First-principles data

[r²SCAN+U] Li2Ni3O8Ru in R-3: theoretical density = 4.99 g/cm³